{"compound": "Ni2MgLa", "space_group": "Pmma", "method": "GGA-PBEsol", "G-modulus [GPa]": 25, "modulus of elasticity [GPa]": 67}
{"compound": "ordered Mg0.25Cd0.75S", "space_group": "P-43m", "system": "lithium at the magnesium position (Li_Mg)", "method": "r²SCAN+rVV10, against HSE06's band edges", "donor CTL below the CB minimum [eV]": 2.36, "acceptor ionization energy [eV]": 0.50, "deepest defect level measured from the nearest band edge [eV]": 0.50}
{"compound": "BaLa7Ti8Sb8O48", "space_group": "C2", "method": "r²SCANh", "D_calc [g/cm^3]": 5.45, "energy relative to competing phases [meV atom⁻¹]": 42}
{"compound": "Sn16Sb(BF4)7F28", "space_group": "Cm", "system": "(001) surface", "method": "r²SCAN+rVV10", "remark": "perhaps lowered by a distortion", "surface energy per unit area [J/m2]": 0.17}
{"compound": "ordered Sn0.5Si0.5O2", "space_group": "Cmcm", "method": "r²SCAN", "V/N [Å³ per atom]": 11.8}
{"compound": "Zr3BN (011) surface", "space_group": "Cmcm", "method": "r²SCAN", "vacuum work function [eV]": 3.57}
{"compound": "GaSc3O6", "space_group": "R-3", "method": "the study of doping limits (r²SCAN, against HSE06's band edges)", "p-type doping limit relative to the valence band maximum [eV]": 0.97}
{"compound": "calcia (CaO)", "system": "no spin", "method": "r²SCAN+U+rVV10", "D_calc [g/cm^3]": 3.41, "expt.": "CaO (lime, cubic, Fm-3m): density 3.32 g/cm³"}